Simulation summary

Calculations on A15 V<sub>3</sub>Si (-1.5% uniaxial strain along [111]) with PET-OMAD-S (machine-learned potential) yield an energy relative to the unstrained structure of 1.866 meV per atom and a uniaxial tensile stress (negative in compression) of -3.265 GPa.
With rev-vdW-DF2, we obtain for SbNS<sub>2</sub>F<sub>6</sub> (C2/m, monoclinic) (at 1 GPa) a V/N of 16 A^3/atom.
Calculations on Y<sub>3</sub>C (R-3m, rhombohedral) (at 1 GPa) with DFT (PBEsol) yield an electronic DOS in a window of about ±0.2 eV centered on the Fermi energy of 1.043 states/eV per atom and an avg. Fermi velocity v<sub>F</sub> of 1.971 10⁵ m/s.
With r2SCAN meta-GGA, we obtain for NaBrF<sub>2</sub> (R-3m, rhombohedral) an onset of the high-absorption region (α ≥ 10/μm) of 5.369 eV, a reflectance R at λ = 589 nm of 6.480 %, a real part of the complex refractive index at 589 nm of 1.683 and a k (589 nm) of 0.000.
Calculations on L10 CoNi (P4/mmm, tetragonal) (started as P4/mmm) with MS1 yield a formation enthalpy of -0.1 eV/atom.
Calculations on C<sub>18</sub>H<sub>15</sub>NO<sub>2</sub> (P2<sub>1</sub>, monoclinic) with optB88-vdW yield a calculated lowest direct band-gap energy E<sub>dir</sub> of 3.050 eV.
With DFT (PBEsol), we obtain for Sr2TaPt4Si3 (P-4m2) (remark: without LO-TO splitting) a top zone-centre optical mode of 337 cm-1.
With PET-OMat-S (machine-learned potential), we obtain for Mg<sub>4</sub>ZrNbFe<sub>2</sub>Rh<sub>8</sub> (I4/mmm, tetragonal) a bulk modulus K of 158 GPa.
Calculations on Cs<sub>2</sub>TlBr<sub>3</sub> (Immm, orthorhombic) with HSE06 hybrid DFT yield a calculated lowest direct band-gap energy E<sub>dir</sub> of 4.660 eV.
With r2SCAN meta-GGA, we obtain for Pb<sub>2</sub>MgSnS<sub>4</sub> (Pmm2, orthorhombic) a formation enthalpy of -0.8 eV/atom.
Calculations on Ga<sub>2</sub>AlAs<sub>2</sub>Sb (P3m1, trigonal) with B1WC yield a calculated band-gap energy of 0.3 eV.
Calculations on MnCo<sub>2</sub>Bi<sub>3</sub>S<sub>6</sub> (C2/m, monoclinic) with AM05 (remark: doubtful: it includes the strain energy of another functional's geometry) yield a formation enthalpy of -0.3 eV/atom.
With PBEsol+DMFT, we obtain for FeAl (R-3m, rhombohedral) (remark: not the ground state) a max. long-lived d moment (PM state) of 1.500 μB, a max. d-shell μ<sub>inst</sub> of 2.158 μB and a quasi-particle mass in units of the bare band mass of 3.726.
Calculations on RhAu8 (I4/mmm) (-1.5% uniaxial strain along [001]) with r2SCAN meta-GGA yield an electronic DOS in a window of about ±0.2 eV centered on the Fermi energy of 0.504 states/eV per atom, an energy relative to the unstrained structure of 0.351 meV per atom and a uniaxial tensile stress (negative in compression) of -0.313 GPa.
In the lab, NbS2 (phase not stated) shows a density of 4.4 g/cm³. Calculations on NbS<sub>2</sub> (Fmm2, orthorhombic) with rev-vdW-DF2 yield a D<sub>calc</sub> of 4.478 g/cm³, an average nearest-neighbor distance ⟨d<sub>NN</sub>⟩ of 2.477 Å, a length of lattice vector a of 3.334 Å, a lattice constant b of 12.19 Å, a c of 5.733 Å and an average distance from the Nb site to its 6 nearest neighbors of 2.477 Å.
Calculations on Ti<sub>2</sub>CrN<sub>3</sub> (I4/mmm, tetragonal) with MACE-MPA-0 (machine-learned potential) yield a V/N of 9 A^3/atom.